{"formula": "WCl6 adsorbed on α-quartz SiO2(0001) with 9.7 geminal silanols per nm²", "case": "coverage 0.70 per nm², intact", "xc": "rev-vdW-DF2//r²SCAN+rVV10", "remark": "the same calculation in r2SCAN+rVV10 missed its lab check", "adsorption energy E_ads (negative = exothermic) [eV]": -0.35}
{"formula": "SrNi2Al9", "sg": "P6/mmm", "xc": "r2SCAN meta-GGA", "unit-cell edge length a [Å]": 7.873, "length of lattice vector c [Å]": 3.913}
{"formula": "InGaZnO4", "sg": "P2/m", "case": "V_Ga–Sn_In, Ga and Zn ordered in rows, charge -1, spin 1/2, on the In site with 6 O at a mean 2.19 Å, about C1 symmetry, nucleus: Sn with 6 O at 2.01 to 2.14 Å, part of the defect, 4.86 Å from the atom with the most spin", "xc": "r²SCAN on HSE06 geometries", "atomic spin population (Voronoi partitioning) [electrons]": 0.000}
{"formula": "clean Cu(111)", "case": "reaction [C5H7O2]* + HfCp(NMe2)3 → NMe2* + [C5H7O2]Hf(C5H5)(NMe2)2* (HfCp(NMe2)3 = (cyclopentadienyl)tris(dimethylamido)hafnium) at a full inhibitor layer of acetylacetone (enol) (bound by Hacac → C5H7O2* + ½ H2; 2.7 per nm²), cell footprint 1.48 nm², gas pressure set to 10 Pa", "xc": "transition-state theory on optB88-vdW//r²SCAN+rVV10", "remark": "not checked against measurements; a product has no bond to the surface, and might desorb; an unconfirmed saddle; with estimated vibrations", "log10 of net reaction events per site per second at 150 °C, disregarding competing reactions": -9.8, "log10 of net reaction events per site per second at 250 °C, disregarding competing reactions": -8.4, "log10 of net reaction events per site per second at 350 °C, disregarding competing reactions": -7.5}
{"formula": "monolayer 2H-WS2:V (free-standing), V on the W site with an adjacent vacancy of S", "xc": "dielectric-dependent range-separated hybrid r²SCAN", "remark": "such values missed their lab check", "(−/2−) CTL above the VBM [eV]": 3.01, "(−/2−) CTL below the CBM [eV]": -0.09, "(-1/-2) charge transition level relative to the vacuum level [eV]": -3.42}
{"formula": "non-crystalline Ta2O5 with 4.7 surface OH groups per square nanometer", "case": "reaction O-H* + Ru(EtCp)2 → O-Ru(EtCp)* + EtCpH (Ru(EtCp)2 = bis(ethylcyclopentadienyl)ruthenium) at a full inhibitor layer of aniline (bound by aniline + OH* → C6H6N* + H2O; 3.9 per nm²), less one molecule per cell,, surface cell area 1.27 nm²", "xc": "HSE06-D3(BJ)//r²SCAN+rVV10", "remark": "not checked against measurements; one patch of a glass that a learned potential made; the slab has a lower form", "E(adsorbed products) − E(separated reactants) [eV]": 0.56, "E(separated products) − E(separated reactants) [eV]": 2.24}
{"formula": "As + Pb system (two neutral atoms in free space)", "case": "zero of energy at infinitely separated atoms, lowest electronic state obtained", "xc": "scalar-relativistic CCSD(T)", "remark": "not checked against measurements; lacks spin-orbit coupling, which matters here", "two-body interaction energy at 1.1 Å separation [eV]": 144.2, "two-body interaction energy at 1.2 Å separation [eV]": 91.79, "two-body interaction energy at 1.3 Å separation [eV]": 58.93, "two-body interaction energy at 1.4 Å separation [eV]": 37.84, "two-body interaction energy at 1.5 Å separation [eV]": 24.00, "two-body interaction energy at 1.6 Å separation [eV]": 14.80}
{"formula": "Sn on In's site near the interface of amorphous Al2O3 on amorphous In3GaZn2O8", "case": "2.4 Å into the amorphous In3GaZn2O8 from interface 1", "xc": "r2SCAN meta-GGA", "remark": "one site in one model; shallow levels aren't counted", "thermodynamically stable charge state for all Fermi levels in the gap of amorphous In3GaZn2O8 [e]": 1}
{"formula": "gas-phase dissociative electron attachment e⁻ + SH(OMe) → S(OMe)⁻ + H", "xc": "ωB97M-V//ωB97X-D3(BJ)", "remark": "not checked against measurements", "thermodynamic threshold energy at 0 K [eV]": 1.59}
{"formula": "MgO", "sg": "Fm-3m", "case": "primary O recoil, 24.8 eV transferred to an atom coordinated to 6 Mg, single event, 184 atoms per cell, 0 K, initial momentum along [-0.24 -0.73 1], 37° off the direction to a bonded atom, O lying 2.9 Å downrange at a lateral offset of 0.7 Å", "xc": "r²SCAN molecular dynamics", "E_kin of the PKA at 29.05 fs [eV]": 2.77, "E_kin of the PKA at 41.08 fs [eV]": 0.64, "E_kin of the PKA at 63.23 fs [eV]": 0.13, "E_kin of the PKA at 92.86 fs [eV]": 0.31, "E_kin of the PKA at 141.38 fs [eV]": 0.36, "E_kin of the PKA at 208.5 fs [eV]": 0.37}
{"formula": "a-In-Ga-O (cation ratio In:Ga = 1:2)", "case": "O atom (neighbours Ga at 1.80 Å (which has 4 O), Ga at 1.83 Å (4 O), In at 2.22 Å (4 O); 3.0 Å from the defect) at an O vacancy (charge 0; the missing O was bonded to 1 In and 3 Ga; nearest metals In at 1.8 Å, Ga at 1.9 Å, Ga at 2.3 Å, Ga at 2.3 Å and Ga at 3.2 Å)", "xc": "HSE06 ΔSCF on r²SCAN geometries", "remark": "not checked against measurements; a learned potential made the glass", "O 1s chemical shift in binding energy, referenced to the average of all O sites in the defect-free film [eV]": -0.03}
{"formula": "CuAl2", "sg": "I4/mcm", "case": "O_i migration, direction of minimum diffusivity, lying in the (001) plane", "xc": "r²SCAN+rVV10 + harmonic transition-state theory on rescaled r²SCAN geometries and vibrations", "remark": "not checked against measurements", "log₁₀[D(100 °C)/(m² s⁻¹)]": -33.8, "log₁₀[D(400 °C)/(m² s⁻¹)]": -21.2, "log₁₀[D(800 °C)/(m² s⁻¹)]": -15.3, "Arrhenius activation energy Ea of diffusion at 400 °C [eV]": 2.09, "base-10 logarithm of the Arrhenius prefactor for diffusion in m²/s at 400 °C": -5.5}
{"formula": "gas-phase dissociative electron attachment e⁻ + Ge(OH)(OiPr) → Ge(OiPr)⁻ + OH", "xc": "B2GP-PLYP-D3(BJ)//ωB97X-D3(BJ)", "remark": "not checked against measurements", "thermodynamic threshold energy at 0 K [eV]": 3.88}
{"formula": "the reaction TiI4* + Si* → TiI3* + SiI* on Si-terminated C54-TiSi2(111)", "xc": "r²SCAN+rVV10//rev-vdW-DF2", "remark": "the same calculation in rev-vdW-DF2 missed its lab check; the surface itself rearranges", "activation energy relative to the separately adsorbed reactants [eV]": 0.19}
{"formula": "reaction Ru(Me-amd)2* + H* → Ru(Me-amd)* + HMe-amd* on Al-terminated RuAl(100)", "case": "HMe-amd: N,N'-dimethylacetamidine, Me-amd: N,N'-dimethylacetamidinate", "xc": "harmonic transition-state theory on RPBE//rev-vdW-DF2", "remark": "only an estimate, as no saddle converged", "log10 of the forward rate constant in s⁻¹ at 200 °C, per site at unit coverages": -7.1, "log10 of the forward rate constant in s⁻¹ at 300 °C, per site at unit coverages": -3.4, "log10 of the forward rate constant in s⁻¹ at 400 °C, per site at unit coverages": -0.9, "log10 of the site-normalized backward rate constant in s⁻¹ at unit coverages, 300 °C": 1.2}
{"formula": "[Cu(C3H4N2)(H2O)4]²⁺ dissolved in water", "case": "square pyramidal, doublet, ligand bound by 1 ring N, protonated at ring N; ligand, in any protonation state: imidazole", "xc": "ωB97M-V/SMD//B3LYP-D4 with no outer waters", "Wiberg bond index (WBI) for Cu–N(ligand ring)": 0.29, "lowest Cu–OH2 Wiberg bond index": 0.07, "max. WBI(Cu–OH2)": 0.17}
{"formula": "fluorosilicate glass (SiOF) with 7% F (modelled as Si36F8O68)", "case": "one Cl2 molecule, at one cell's bottleneck, in a ring of 12 Si and 12 O atoms, centred 2.47 Å from the nearest atom of the undisturbed glass, closest contact Cl to F 2.77 Å", "xc": "PBE0-D3(BJ) on r²SCAN+rVV10 geometries", "remark": "not checked against measurements; the glass is a bond-switching model", "activation energy of permeability (peak of the lowest-barrier path across the glass, gas-phase reference) [eV]": 0.51, "diffusion barrier (highest point on the lowest-barrier path through the glass, relative to the lowest-energy site) [eV]": 1.05}
{"formula": "tetragonal Nb4N3", "case": "r2SCAN-relaxed structure", "xc": "LAK + Boltzmann transport with a constant mean free path", "remark": "not checked against measurements", "orbital MR (B ⊥ I, Bλ = 100 T nm, three-axis average) [%]": 0.80, "orbital MR (B ⊥ I, Bλ = 1000 T nm, three-axis average) [%]": 25, "orbital LMR at B × MFP = 100 T nm (mean of three axes) [%]": 0.22, "orbital LMR at B × MFP = 1000 T nm (mean of three axes) [%]": 5.1}
{"formula": "AlMe2Cl adsorbed on hydroxylated bixbyite In2O3(111), with 3.4 bridging OH per nm²", "case": "non-dissociative adsorption, θ = 0.56 nm⁻²", "xc": "ωB97M-V//r²SCAN+rVV10", "remark": "not checked against measurements; counts from the monomer, though the vapour can be largely dimers; at best metastable, as a reacted form is lower in r2SCAN+rVV10", "adsorption energy E_ads (negative = exothermic) [eV]": -2.76}
{"formula": "4H-SiC", "case": "Hf_C, 4H structure, orientationally averaged, neutral defect, hafnium relaxed away from the hexagonal carbon site, resembling an interstitial-vacancy complex", "xc": "PBEsol (partly with r²SCAN force constants) + T-matrix and Boltzmann transport", "remark": "the same calculation in r2SCAN missed its lab check; from a small supercell, whose images affect the defect strongly; rough, as it relaxed to another structure than r2SCAN's; that move may be an artifact of one k-point; rough, as its distortion may be an artifact of one k-point", "defect density threshold for 10% suppression of κph at T = 300 K [per cm³]": 6.6e+17, "defect density threshold for 50% suppression of κph at T = 300 K [per cm³]": 1.1e+19}
{"formula": "chlorinated monoclinic HfO2(-111) surface at a Cl coverage of 9.2 nm⁻²", "case": "reaction Hf* + 4 Cl* + HNMe2(g) → Hf vacancy + HfCl3(NMe2)(g) + HCl(g) at a top Hf atom (originally bonded to 4 O and 3 Cl), 1.31 nm² supercell", "xc": "rev-vdW-DF2//r²SCAN+rVV10", "remark": "r2SCAN+rVV10 missed its lab check on which materials etch; includes the strain of a crowded layer; may include a rearrangement of the surface", "ΔE_overall per atom removed [eV]": 1.49}
{"formula": "gaseous SnH(NH2)3⁻", "case": "doublet, anion of: triamidohydridotin", "xc": "ωB97X-D3(BJ)", "remark": "the ion is at best metastable", "max. bond angle N-Sn-N [°]": 110}
{"formula": "gas-phase DEA reaction WCl3Br2 + e⁻ → WCl2Br2 + Cl⁻", "xc": "r²SCAN-D4//ωB97X-D3(BJ)", "remark": "not checked against measurements", "thermodynamic threshold energy at 0 K [eV]": -0.71}
{"formula": "Ca + Os system (two neutral atoms in free space)", "case": "collision treated classically, repulsive wall only, lowest state found, as a function of relative translational energy", "xc": "scalar-relativistic MP2", "remark": "not checked against measurements; less sure, as one determinant describes the pair poorly; far from CCSD(T), as second order isn't enough", "MTCS at 100 eV [Å²]": 4.07, "MTCS at 300 eV [Å²]": 2.63}